Simulation summary

1. chrysene (C18H12), under an applied pressure of 1.5 GPa: HSE06+D3 effective mass of electrons 1.04 m_e
2. C16H30Si2 [P-1], under an applied pressure of 0.5 GPa: r2SCAN+D3(BJ) (remark: doubtful: two programs disagree under rVV10) effective mass of electrons 6.31 m_e
3. BaSr2S3 [C2/c]: PBEsol+SOC (remark: doubtful) effective mass of electrons 0.42 m_e
4. LiNbO2 [P63/mmc], -2.4% uniaxial strain along [11-20]: HSE06 effective mass of electrons 1.30 m_e
5. Mg6GeO8 [Fm-3m], (001)-plane biaxial strain: -1.6%: BLYP effective mass of electrons 0.39 m_e
6. CsCa2BiO5 [Immm]: HSE06 effective mass of electrons 0.53 m_e
7. fcc Ar [Fm-3m], at 2 GPa: r2SCAN+rVV10 effective mass of electrons 0.49 m_e [experimental value: Ar (solid, Fm-3m) at ambient pressure: electron mass = 0.45 m_e (from Wannier series of CH3I impurity, impurity exciton spectra)]
8. Bi2Al2Te3S3 [Pm]: rVV10 effective mass of electrons 0.22 m_e